We ran r²SCAN on a (111) slab of TiO<sub>2</sub> (P4<sub>2</sub>/mnm) (rutile-type structure, 15.3 Å slab, with a stepped cut in a cell of 5.46 × 10.69 Å at 102°) (remark: may depend on the slab's thickness; the clean faces are a reconstruction, which may need heat to form; may be a surface state) and found that its ionization energy from the highest occupied level is 7.92 eV.